DFT results

bare (100) face of TiN, reaction [C6H5O3P]H* + MoCl5 → [C6H5O3P]MoCl4* + HCl at a full inhibitor layer of phenylphosphonic acid (bound by PhPO3H2 → PC6H6O3* + ½ H2; 4.5 per nm²), less one molecule per cell,, supercell area of 1.78 nm² by r²SCAN+rVV10 (remark: an unconfirmed saddle) -> transition-state H–Cl distance (reacting atoms) 1.30 Å, transition-state Mo–O distance (reacting atoms) 2.11 Å, transition-state O–H distance (reacting atoms) 2.19 Å, transition-state Mo–Cl distance (reacting atoms) 2.72 Å
a-SiO2 (4.1 OH/nm²), reaction O-H* + HfCl4 → O-HfCl3* + HCl at a full inhibitor layer of (dimethylamino)dimethyl(3,3,3-trifluoropropyl)silane (bound by SiMe2(C2H4CF3)(NMe2) + H* → SiC5H10F3* + C2H7N; 2.1 per nm²), supercell area of 1.45 nm² by r²SCAN+rVV10 (remark: one patch of a glass that a learned potential made; the slab has a lower form) -> transition-state H–Cl distance (reacting atoms) 1.37 Å, transition-state Hf–O distance (reacting atoms) 2.05 Å, transition-state O–H distance (reacting atoms) 1.57 Å, transition-state Hf–Cl distance (reacting atoms) 2.71 Å
a-Al2O3 (7.2 OH/nm²), reaction O-H* + MoO2Cl2 → O-MoO2Cl* + HCl at a full inhibitor layer of (dimethylamino)dimethyl(octyl)silane (bound by SiMe2(nOct)(NMe2) + H* → SiC10H23* + C2H7N; 2.7 per nm²), less one molecule per cell,, supercell area of 1.11 nm² by r²SCAN+rVV10 (remark: one patch of a glass that a learned potential made; the slab has a lower form) -> transition-state H–Cl distance (reacting atoms) 1.86 Å, transition-state Mo–O distance (reacting atoms) 2.14 Å, transition-state O–H distance (reacting atoms) 1.02 Å, transition-state Mo–Cl distance (reacting atoms) 3.12 Å